Simulation summary

Formula & experiment & Functional & Theoretical direct band gap [eV] \\
\hline
B1 potassium fluoride & band gap 10.7 eV (rocksalt) & DFT (PBEsol) & 6.126 \\